Computed values

At the HISS level, Ru2Pd3Pt3 (C222) shows a density of states within about 0.2 eV of the Fermi energy of 0.534 states/eV per atom.